Relaxed structures from a DFT study of O on S's site at the I2 stacking fault on (0001) in CdS (P63mc)

They can include metastable forms and reference structures, such as a clean host or a free molecule. Learned potentials proposed many of the starting structures, and made any amorphous part.

A guest at one site (Cd96OS95), relaxed in r2SCAN:
192
Lattice="12.4917 -7.2121 0 0 14.4242 0 -2.082 -1.202 27.0713" pbc="T T T"
Cd 6.246 -3.605 0
Cd 10.411 -3.609 0.005
Cd 4.164 0 -0.002
Cd 8.328 0 -0.002
Cd 2.082 3.606 -0.002
Cd 6.244 3.605 0.008
Cd 10.413 3.606 0
Cd 0 7.211 0
Cd 4.164 7.212 -0.002
Cd 8.329 7.215 0
Cd 2.08 10.82 0.005
S 0.001 0 2.546
S 4.162 0.001 2.549
S 2.082 3.605 2.549
S 6.241 -3.603 2.553
S 10.414 -3.609 2.559
S 8.323 0.003 2.552
S 6.242 3.604 2.561
S 10.416 3.609 2.553
S 0 7.206 2.553
S 4.164 7.207 2.552
S 8.333 7.216 2.553
S 2.081 10.823 2.559
Cd 10.417 -6.014 3.403
Cd 4.163 -2.397 3.403
Cd 8.328 -2.404 3.384
Cd 2.081 1.201 3.387
Cd 6.239 1.198 3.403
Cd 10.41 1.202 3.383
Cd 0.006 4.804 3.403
Cd 4.157 4.804 3.403
Cd 8.329 4.809 3.383
Cd 2.082 8.414 3.384
Cd 6.246 8.414 3.383
Cd 0.001 12.028 3.403
S 8.329 -2.405 5.936
S 2.082 1.202 5.938
S 10.41 1.202 5.936
S 8.327 4.807 5.935
S 2.082 8.415 5.936
S 6.246 8.414 5.936
S 10.428 -6.021 5.957
S 4.164 -2.384 5.956
S 6.228 1.191 5.957
S 0.018 4.798 5.956
S 4.146 4.798 5.957
S 0 12.041 5.957
Cd 6.244 -3.605 6.771
Cd 10.412 -3.607 6.77
Cd 0.025 0.014 6.837
Cd 4.139 0.014 6.836
Cd 8.326 0.001 6.771
Cd 2.082 3.577 6.836
Cd 6.245 3.605 6.769
Cd 10.412 3.607 6.771
Cd 0 7.209 6.771
Cd 4.164 7.209 6.771
Cd 8.331 7.213 6.771
Cd 2.082 10.82 6.769
S 6.242 -3.605 9.322
S 10.411 -3.607 9.318
S 8.325 0.003 9.323
S 6.246 3.606 9.318
S 10.415 3.607 9.323
S -0.001 7.207 9.323
S 4.166 7.208 9.323
S 8.332 7.215 9.323
S 2.082 10.819 9.318
S 0.053 0.03 9.395
S 4.112 0.03 9.394
S 2.083 3.545 9.394
Cd 8.33 -2.405 10.148
Cd 8.327 4.807 10.148
Cd 2.082 8.416 10.148
Cd 10.415 -6.013 10.153
Cd 4.165 -2.399 10.152
Cd 6.242 1.199 10.152
Cd 10.41 1.202 10.162
Cd 0.005 4.805 10.153
Cd 4.16 4.805 10.152
Cd 6.247 8.414 10.162
Cd 0 12.025 10.153
Cd 2.083 1.202 10.444
S 10.501 -6.009 12.7
S 8.344 -2.413 12.698
S 4.118 -2.326 12.699
O 2.082 1.202 12.694
S 6.156 1.203 12.699
S 10.41 1.202 12.712
S 0.045 4.729 12.7
S 4.12 4.728 12.699
S 8.313 4.799 12.698
S 2.083 8.431 12.698
S 6.247 8.414 12.712
S 0.047 12.098 12.7
Cd 2.083 -0.925 13.428
Cd 0.241 2.265 13.428
Cd 3.924 2.265 13.428
Cd 8.38 -4.833 13.516
Cd 6.256 -1.208 13.518
Cd 10.457 -1.234 13.516
Cd 8.277 2.379 13.516
Cd 2.083 6.021 13.518
Cd 6.2 5.978 13.516
Cd 10.401 6.004 13.518
Cd 0.005 9.672 13.516
Cd 4.16 9.672 13.516
S 2.083 -1.148 15.991
S 0.049 2.376 15.992
S 4.117 2.376 15.992
S 8.345 -4.821 16.066
S 6.251 -1.205 16.07
S 10.429 -1.21 16.066
S 8.313 2.391 16.066
S 2.083 6.014 16.071
S 6.228 6.002 16.066
S 10.407 6.007 16.071
S -0.002 9.635 16.066
S 4.168 9.635 16.066
Cd 6.265 -3.608 16.904
Cd 10.457 -3.633 16.855
Cd 0.002 0 16.907
Cd 4.164 0 16.907
Cd 8.34 -0.016 16.904
Cd 2.083 3.605 16.907
Cd 6.201 3.579 16.855
Cd 10.392 3.604 16.904
Cd 0.009 7.228 16.904
Cd 4.157 7.228 16.905
Cd 8.318 7.196 16.904
Cd 2.083 10.871 16.855
S 10.424 -3.614 19.418
S 6.233 3.598 19.418
S 2.083 10.833 19.418
S 6.253 -3.608 19.454
S 0 -0.001 19.453
S 4.166 -0.001 19.453
S 8.334 -0.006 19.455
S 2.083 3.607 19.453
S 10.403 3.603 19.455
S 0.003 7.218 19.454
S 4.163 7.219 19.455
S 8.323 7.206 19.454
Cd 8.342 -4.808 20.278
Cd 2.083 -1.202 20.294
Cd 6.25 -1.205 20.29
Cd 10.417 -1.214 20.28
Cd 0.001 2.404 20.294
Cd 4.165 2.403 20.294
Cd 8.314 2.404 20.28
Cd 2.083 6.013 20.29
Cd 6.239 5.997 20.28
Cd 10.407 6.008 20.287
Cd 0.008 9.627 20.278
Cd 4.158 9.628 20.28
S 8.331 -4.807 22.832
S 2.083 -1.203 22.843
S 6.246 -1.203 22.842
S 10.412 -1.205 22.835
S 0 2.404 22.843
S 4.165 2.404 22.843
S 8.323 2.404 22.835
S 2.082 6.01 22.842
S 6.244 6.005 22.835
S 10.41 6.01 22.839
S 0.003 9.618 22.832
S 4.163 9.619 22.835
Cd 6.248 -3.609 23.677
Cd 10.409 -3.606 23.682
Cd -0.001 -0.001 23.68
Cd 4.165 0 23.681
Cd 8.331 0 23.675
Cd 2.083 3.607 23.681
Cd 6.246 3.606 23.687
Cd 10.409 3.603 23.672
Cd -0.001 7.214 23.677
Cd 4.166 7.214 23.675
Cd 8.325 7.213 23.672
Cd 2.082 10.817 23.682
S 6.248 -3.608 26.231
S 10.408 -3.607 26.233
S 0 0 26.231
S 4.164 0.001 26.233
S 8.329 0 26.23
S 2.083 3.606 26.233
S 6.245 3.605 26.239
S 10.41 3.604 26.225
S -0.001 7.214 26.231
S 4.164 7.213 26.23
S 8.327 7.213 26.225
S 2.081 10.817 26.233
Cd 10.407 6.009 27.065

A guest at one site (Cd96OS95), relaxed in r2SCAN:
192
Lattice="12.4917 -7.2121 0 0 14.4242 0 -2.082 -1.202 27.0713" pbc="T T T"
Cd 10.415 3.602 -0.002
Cd 8.327 7.219 -0.002
S 6.246 -3.607 2.539
S 10.409 -3.605 2.541
S 0.002 0.001 2.533
S 4.162 0 2.545
S 8.328 0.001 2.544
S 2.081 3.605 2.545
S 6.245 3.606 2.546
S 10.412 3.605 2.55
S -0.001 7.213 2.539
S 4.164 7.212 2.544
S 8.328 7.215 2.55
S 2.082 10.817 2.541
Cd 10.415 -6.01 3.382
Cd 4.164 -2.404 3.381
Cd 8.326 -2.403 3.382
Cd 2.079 1.201 3.385
Cd 6.245 1.202 3.384
Cd 10.409 1.2 3.386
Cd -0.001 4.809 3.381
Cd 4.163 4.808 3.384
Cd 8.327 4.808 3.383
Cd 2.081 8.413 3.382
Cd 6.243 8.416 3.386
Cd 0.003 12.026 3.382
S 10.418 -6.013 5.936
S 4.164 -2.399 5.934
S 8.326 -2.397 5.936
S 2.083 1.203 5.937
S 6.243 1.203 5.936
S 10.402 1.199 5.939
S 0.004 4.806 5.934
S 4.163 4.805 5.936
S 8.323 4.805 5.936
S 2.087 8.409 5.936
S 6.239 8.41 5.939
S 0.002 12.029 5.936
Cd 6.245 -3.607 6.766
Cd 10.408 -3.605 6.764
Cd 0.009 0.005 6.796
Cd 4.163 0.004 6.783
Cd 8.318 0.005 6.794
Cd 2.085 3.604 6.783
Cd 6.241 3.603 6.784
Cd 10.412 3.608 6.764
Cd -0.001 7.212 6.766
Cd 4.163 7.201 6.794
Cd 8.33 7.213 6.764
Cd 2.082 10.817 6.764
S 6.244 -3.614 9.317
S 10.403 -3.601 9.316
S 4.164 0.003 9.336
S 8.3 0.016 9.349
S 2.084 3.604 9.336
S 6.243 3.604 9.337
S 10.416 3.612 9.315
S -0.008 7.214 9.317
S 4.163 7.18 9.349
S 8.336 7.215 9.316
S 2.084 10.81 9.316
S 0.027 0.016 9.35
Cd 4.163 -2.409 10.149
Cd -0.004 4.81 10.149
Cd 8.332 4.81 10.148
Cd 10.416 -6.005 10.152
Cd 8.32 -2.401 10.152
Cd 2.109 1.218 10.221
Cd 6.218 1.217 10.221
Cd 10.403 1.207 10.151
Cd 4.164 4.777 10.221
Cd 2.081 8.406 10.152
Cd 6.247 8.406 10.151
Cd 0.008 12.023 10.152
S 10.414 -6.004 12.705
S 4.164 -2.405 12.698
S 8.32 -2.404 12.705
S 10.405 1.208 12.705
S 0 4.808 12.698
S 8.328 4.808 12.697
S 2.078 8.406 12.705
S 6.25 8.406 12.705
S 0.008 12.02 12.705
S 2.135 1.232 12.782
S 6.193 1.232 12.781
S 4.164 4.746 12.781
Cd 2.084 -1.197 13.542
Cd 6.244 -1.197 13.541
Cd 10.409 -1.202 13.527
Cd 0.006 2.403 13.542
Cd 8.322 2.403 13.541
Cd 2.086 6.005 13.541
Cd 6.242 6.005 13.541
Cd 10.41 6.01 13.526
Cd 4.164 9.615 13.527
Cd 8.328 -4.809 13.551
Cd 0 9.616 13.551
Cd 4.164 2.403 13.839
S 8.328 -4.808 16.101
S 10.425 -1.211 16.076
S 2.132 -1.125 16.088
S 6.197 -1.125 16.088
S 0.092 2.408 16.088
O 4.164 2.403 16.089
S 8.237 2.408 16.088
S 2.125 5.928 16.088
S 6.204 5.928 16.088
S 10.395 6.001 16.076
S 0.001 9.616 16.101
S 4.165 9.633 16.076
Cd 4.164 0.278 16.826
Cd 2.323 3.467 16.826
Cd 6.005 3.466 16.826
Cd 6.238 -3.552 16.904
Cd 10.461 -3.626 16.903
Cd -0.011 -0.007 16.897
Cd 8.339 -0.006 16.897
Cd 10.359 3.586 16.904
Cd 0.044 7.178 16.904
Cd 4.165 7.224 16.897
Cd 8.285 7.178 16.904
Cd 2.091 10.872 16.903
S -0.006 -0.004 19.448
S 8.336 -0.004 19.448
S 4.165 0.055 19.389
S 2.13 3.579 19.389
S 6.2 3.579 19.388
S 4.165 7.22 19.448
S 6.246 -3.592 19.453
S 10.422 -3.612 19.452
S 10.398 3.6 19.453
S 0.012 7.205 19.453
S 8.317 7.205 19.453
S 2.083 10.832 19.452
Cd 8.329 -4.808 20.276
Cd 2.104 -1.176 20.254
Cd 6.226 -1.176 20.255
Cd 10.416 -1.205 20.286
Cd 0.034 2.41 20.254
Cd 8.295 2.41 20.255
Cd 2.095 5.979 20.255
Cd 6.235 5.979 20.255
Cd 10.404 6.007 20.286
Cd 0.001 9.616 20.276
Cd 4.165 9.623 20.286
Cd 4.165 2.405 20.364
S 8.328 -4.808 22.829
S 2.09 -1.196 22.812
S 6.239 -1.196 22.813
S 10.409 -1.201 22.837
S 0.009 2.409 22.813
S 8.319 2.408 22.813
S 2.084 6.001 22.813
S 6.245 6.001 22.813
S 10.411 6.011 22.837
S 0.001 9.617 22.829
S 4.164 9.615 22.837
S 4.165 2.405 22.888
Cd 6.248 -3.599 23.662
Cd 10.416 -3.61 23.662
Cd 0.008 0.005 23.656
Cd 4.164 -0.013 23.69
Cd 8.321 0.005 23.659
Cd 2.071 3.613 23.69
Cd 6.259 3.613 23.693
Cd 10.405 3.601 23.662
Cd 0.007 7.21 23.662
Cd 4.165 7.204 23.659
Cd 8.321 7.21 23.662
Cd 2.081 10.826 23.662
S 6.247 -3.604 26.216
S 10.411 -3.607 26.217
S 0.001 0.001 26.211
S 4.164 -0.003 26.236
S 8.327 0.001 26.214
S 2.079 3.608 26.236
S 6.25 3.609 26.24
S 10.408 3.604 26.217
S 0.002 7.212 26.216
S 4.165 7.211 26.214
S 8.325 7.212 26.217
S 2.081 10.82 26.217
Cd 10.41 6.01 27.05
Cd 4.164 -4.807 27.054
Cd 8.328 -4.808 27.057
Cd 2.076 -1.204 27.065
Cd 6.251 -1.203 27.065
Cd -0.005 2.4 27.065
Cd 4.164 2.404 27.064
Cd -2.082 6.01 27.054
Cd 2.083 6.016 27.065
Cd 0 9.616 27.057

A guest at one site (Cd96OS95), relaxed in r2SCAN:
192
Lattice="12.4917 -7.2121 0 0 14.4242 0 -2.082 -1.202 27.0713" pbc="T T T"
Cd 6.247 -3.608 -0.001
Cd 10.411 -3.615 0.02
Cd 0 0 0.01
Cd 4.156 0.003 0.02
Cd 8.329 0 0
Cd 2.081 3.597 0.021
Cd 6.244 3.605 -0.001
Cd 10.417 3.611 0.02
Cd -0.001 7.214 -0.001
Cd 4.165 7.212 -0.001
Cd 8.335 7.216 0.02
Cd 2.075 10.824 0.02
S 6.248 -3.607 2.551
S 10.411 -3.628 2.574
S 0 0 2.562
S 4.145 0.01 2.574
S 8.328 0 2.552
S 2.081 3.584 2.574
S 6.244 3.605 2.551
S 10.428 3.618 2.574
S 0 7.215 2.551
S 4.165 7.212 2.552
S 8.347 7.222 2.574
S 2.064 10.83 2.574
Cd 4.166 -2.405 3.382
Cd 8.332 -2.405 3.387
Cd 6.243 1.199 3.387
Cd 10.409 1.206 3.388
Cd 0 4.81 3.382
Cd 4.16 4.807 3.387
Cd 8.327 4.808 3.381
Cd 2.083 8.418 3.387
Cd 6.249 8.412 3.388
Cd 10.434 -6.024 3.459
Cd 2.059 1.189 3.459
Cd 0 12.048 3.459
S 4.175 -2.41 5.93
S 8.338 -2.405 5.939
S 6.241 1.194 5.939
S 10.406 1.211 5.939
S 0.001 4.821 5.93
S 4.155 4.807 5.939
S 8.318 4.802 5.93
S 2.087 8.423 5.939
S 6.252 8.406 5.94
S 10.458 -6.037 6.018
S 2.035 1.175 6.019
S 0.001 12.075 6.018
Cd 6.255 -3.611 6.768
Cd 10.42 -3.603 6.773
Cd 4.162 -0.009 6.773
Cd 8.328 0 6.78
Cd 2.073 3.609 6.773
Cd 6.238 3.601 6.768
Cd 10.403 3.613 6.773
Cd 0.001 7.223 6.768
Cd 4.165 7.212 6.78
Cd 8.331 7.203 6.773
Cd 2.09 10.825 6.773
Cd 0.001 0 7.053
S 10.461 -3.68 9.318
S 6.268 -3.618 9.316
O 0.001 0 9.3
S 4.075 -0.007 9.318
S 8.329 0 9.329
S 2.032 3.532 9.318
S 6.226 3.594 9.316
S 10.449 3.688 9.318
S 0.001 7.237 9.316
S 4.165 7.212 9.329
S 8.419 7.206 9.318
S 2.044 10.9 9.318
Cd 10.65 -6.148 10.029
Cd 1.843 1.064 10.029
Cd 0.001 12.297 10.029
Cd 4.183 -2.414 10.14
Cd 8.379 -2.435 10.13
Cd 6.194 1.174 10.13
Cd 10.413 1.262 10.129
Cd 0.001 4.829 10.14
Cd 4.114 4.777 10.13
Cd 8.311 4.798 10.14
Cd 6.299 8.386 10.129
Cd 2.081 8.474 10.13
S 10.458 -6.037 12.596
S 2.034 1.174 12.596
S 0.001 12.076 12.596
S 4.172 -2.408 12.691
S 8.348 -2.411 12.68
S 6.23 1.189 12.68
S 10.407 1.223 12.68
S 0.001 4.816 12.691
S 4.145 4.8 12.68
S 8.322 4.804 12.691
S 2.086 8.435 12.681
S 6.263 8.401 12.68
Cd 8.377 -4.836 13.465
Cd 2.081 -1.201 13.512
Cd 6.261 -1.216 13.521
Cd 10.416 -1.182 13.52
Cd 0.001 2.402 13.512
Cd 4.115 2.376 13.465
Cd 8.309 2.399 13.52
Cd 2.077 6.029 13.521
Cd 6.232 5.996 13.52
Cd 10.413 6.012 13.512
Cd 4.184 9.611 13.52
Cd 0.001 9.673 13.465
S 8.345 -4.818 16.029
S 4.146 2.394 16.029
S 0 9.636 16.029
S 2.082 -1.202 16.06
S 6.251 -1.208 16.072
S 10.412 -1.194 16.071
S 0 2.403 16.06
S 8.32 2.402 16.071
S 2.08 6.017 16.072
S 6.24 6.005 16.071
S 10.411 6.01 16.059
S 4.172 9.614 16.071
Cd 6.267 -3.618 16.896
Cd 10.41 -3.604 16.9
Cd 0 0 16.904
Cd 4.166 -0.001 16.902
Cd 8.328 0 16.916
Cd 2.083 3.608 16.902
Cd 6.224 3.593 16.894
Cd 10.408 3.604 16.9
Cd 0 7.236 16.896
Cd 4.164 7.212 16.916
Cd 8.326 7.211 16.9
Cd 2.084 10.816 16.9
S 6.239 3.602 19.449
S 6.251 -3.61 19.451
S 10.409 -3.605 19.453
S 0 0 19.455
S 4.164 0 19.455
S 8.328 -0.001 19.466
S 2.083 3.606 19.455
S 10.409 3.605 19.452
S -0.001 7.218 19.451
S 4.163 7.212 19.466
S 8.327 7.212 19.452
S 2.083 10.817 19.453
Cd 8.331 -4.81 20.298
Cd 2.082 -1.203 20.293
Cd 6.244 -1.207 20.295
Cd 10.414 -1.202 20.297
Cd -0.001 2.405 20.293
Cd 4.161 2.402 20.303
Cd 8.324 2.407 20.292
Cd 2.077 6.011 20.295
Cd 6.247 6.005 20.292
Cd 10.409 6.009 20.291
Cd 0 9.619 20.298
Cd 4.167 9.619 20.297
S 8.33 -4.809 22.849
S 2.081 -1.204 22.846
S 6.245 -1.204 22.849
S -0.002 2.404 22.845
S 8.326 2.406 22.845
S 2.08 6.01 22.849
S 6.247 6.007 22.845
S 10.409 6.01 22.843
S 0 9.618 22.849
S 10.411 -1.204 22.851
S 4.164 2.404 22.855
S 4.163 9.618 22.851
Cd 6.248 -3.608 23.689
Cd 10.411 -3.608 23.695
Cd -0.001 -0.001 23.684
Cd 4.162 -0.003 23.688
Cd 8.328 0.002 23.684
Cd 2.078 3.605 23.688
Cd 6.247 3.607 23.696
Cd 10.408 3.607 23.685
Cd 0 7.215 23.689
Cd 4.166 7.211 23.684
Cd 8.328 7.21 23.685
Cd 2.081 10.82 23.695
S 6.252 -3.609 26.242
S 10.41 -3.61 26.248
S -0.003 -0.002 26.236
S 4.158 -0.005 26.241
S 8.327 0.007 26.238
S 2.075 3.603 26.241
S 6.249 3.608 26.249
S 10.409 3.609 26.237
S 0.001 7.219 26.242
S 4.17 7.208 26.238
S 8.33 7.21 26.237
S 2.078 10.82 26.248

A guest at one site (Cd96OS95), relaxed in r2SCAN:
192
Lattice="12.4917 -7.2121 0 0 14.4242 0 -2.082 -1.202 27.0713" pbc="T T T"
Cd 10.418 -3.605 0.008
Cd 4.16 -0.007 0.008
Cd 8.327 0.001 0.016
Cd 2.073 3.607 0.007
Cd 10.404 3.614 0.008
Cd 4.163 7.212 0.016
Cd 8.331 7.205 0.008
Cd 2.086 10.826 0.008
Cd -0.001 0.001 0.299
S 6.266 -3.617 2.543
O -0.001 0.001 2.546
S 6.225 3.595 2.543
S 0 7.236 2.543
S 10.458 -3.683 2.553
S 4.072 -0.003 2.553
S 8.327 0.001 2.565
S 2.033 3.529 2.553
S 10.452 3.688 2.554
S 4.163 7.213 2.565
S 8.419 7.209 2.554
S 2.039 10.9 2.554
Cd 10.649 -6.147 3.278
Cd 1.842 1.064 3.278
Cd 0 12.298 3.278
Cd 4.182 -2.414 3.366
Cd 8.375 -2.437 3.364
Cd 6.193 1.178 3.364
Cd 10.415 1.26 3.364
Cd 0 4.83 3.366
Cd 4.116 4.775 3.364
Cd 8.309 4.798 3.366
Cd 6.298 8.391 3.364
Cd 2.076 8.472 3.364
S 10.457 -6.036 5.844
S 2.035 1.176 5.844
S 0 12.076 5.844
S 4.172 -2.408 5.915
S 8.34 -2.41 5.914
S 6.233 1.196 5.914
S 10.409 1.217 5.914
S 0 4.819 5.915
S 4.151 4.802 5.914
S 8.319 4.804 5.915
S 2.082 8.429 5.914
S 6.258 8.408 5.913
Cd 6.254 -3.61 6.748
Cd 10.421 -3.638 6.715
Cd 4.129 0.007 6.715
Cd 8.327 0.001 6.739
Cd 2.07 3.573 6.715
Cd 6.237 3.602 6.748
Cd 10.433 3.634 6.715
Cd 0 7.223 6.748
Cd 4.164 7.213 6.739
Cd 8.362 7.22 6.715
Cd 2.059 10.846 6.715
Cd 0 0.001 6.82
S 6.245 -3.605 9.299
S 10.41 -3.615 9.274
S 0 0.001 9.346
S 4.154 0.006 9.275
S 8.328 0.001 9.292
S 2.081 3.596 9.275
S 6.246 3.607 9.298
S 10.419 3.612 9.274
S 0 7.213 9.299
S 4.164 7.213 9.292
S 8.336 7.218 9.274
S 2.074 10.825 9.274
Cd 10.399 -6.003 10.15
Cd 4.156 -2.399 10.117
Cd 8.335 -2.405 10.123
Cd 6.24 1.198 10.123
Cd 10.409 1.21 10.123
Cd 0 4.801 10.116
Cd 4.157 4.806 10.123
Cd 8.335 4.814 10.114
Cd 2.083 8.423 10.123
Cd 6.251 8.411 10.123
Cd 2.093 1.209 10.153
Cd 0 12.009 10.15
S 10.407 -6.007 12.697
S 4.163 -2.403 12.674
S 8.33 -2.403 12.679
S 2.086 1.205 12.701
S 6.244 1.202 12.679
S 10.41 1.204 12.679
S 0 4.808 12.673
S 4.161 4.808 12.679
S 8.329 4.81 12.671
S 2.083 8.417 12.679
S 6.247 8.414 12.679
S 0 12.018 12.698
Cd 8.322 -4.803 13.529
Cd 2.086 -1.204 13.53
Cd 6.246 -1.203 13.521
Cd 10.412 -1.201 13.522
Cd -0.001 2.41 13.529
Cd 4.171 2.409 13.534
Cd 8.326 2.407 13.518
Cd 2.08 6.012 13.521
Cd 6.246 6.009 13.517
Cd 10.406 6.009 13.527
Cd 0.001 9.611 13.529
Cd 4.165 9.619 13.522
S 8.327 -4.805 16.081
S 2.083 -1.203 16.082
S 6.246 -1.201 16.076
S 10.41 -1.202 16.078
S -0.002 2.407 16.082
S 4.168 2.407 16.087
S 8.327 2.407 16.072
S 2.082 6.011 16.076
S 6.247 6.01 16.072
S 10.408 6.011 16.079
S 0.001 9.616 16.082
S 4.163 9.618 16.078
Cd 6.245 -3.604 16.923
Cd 10.408 -3.605 16.929
Cd 0 0.001 16.92
Cd 4.164 0 16.923
Cd 8.328 0.004 16.918
Cd 2.081 3.608 16.923
Cd 6.251 3.61 16.93
Cd 10.409 3.606 16.92
Cd 0 7.212 16.923
Cd 4.166 7.212 16.918
Cd 8.326 7.213 16.919
Cd 2.081 10.818 16.93
S 6.251 -3.608 19.476
S 10.409 -3.609 19.483
S -0.003 0 19.472
S 4.159 -0.003 19.476
S 8.327 0.008 19.472
S 2.076 3.604 19.476
S 6.251 3.61 19.483
S 10.409 3.61 19.471
S 0 7.219 19.476
S 4.17 7.209 19.472
S 8.33 7.212 19.471
S 2.079 10.821 19.483
Cd 8.328 -4.816 20.325
Cd 2.074 -1.198 20.325
Cd 6.247 -1.2 20.305
Cd 10.409 -1.199 20.306
Cd -0.001 2.397 20.325
Cd 4.163 2.405 20.305
Cd 8.335 2.41 20.326
Cd 2.083 6.012 20.305
Cd 6.253 6.015 20.326
Cd 10.409 6.011 20.315
Cd -0.007 9.622 20.325
Cd 4.165 9.615 20.306
S 8.329 -4.83 22.879
S 2.062 -1.191 22.879
S 6.246 -1.201 22.857
S 10.409 -1.199 22.857
S -0.001 2.383 22.879
S 4.163 2.404 22.857
S 8.346 2.417 22.88
S 2.082 6.011 22.857
S 6.265 6.021 22.88
S 10.409 6.011 22.867
S -0.019 9.629 22.879
S 4.165 9.616 22.858
Cd 6.25 -3.606 23.692
Cd 10.41 -3.605 23.687
Cd 4.161 -0.002 23.692
Cd 8.326 0.005 23.693
Cd 2.077 3.606 23.692
Cd 6.245 3.607 23.688
Cd 0.001 7.217 23.692
Cd 4.167 7.21 23.693
Cd 2.082 10.819 23.687
Cd -0.025 -0.013 23.765
Cd 10.41 3.635 23.766
Cd 8.352 7.199 23.765
S 6.257 -3.606 26.244
S 10.409 -3.595 26.236
S 4.157 -0.009 26.244
S 8.322 0.011 26.245
S 2.07 3.606 26.244
S 6.237 3.602 26.236
S 0.005 7.223 26.244
S 4.169 7.203 26.245
S 2.09 10.814 26.236
S -0.05 -0.028 26.325
S 10.409 3.664 26.325
S 8.377 7.184 26.325
Cd 4.172 -4.812 27.066
Cd 4.155 2.4 27.066
Cd -2.082 6.02 27.066
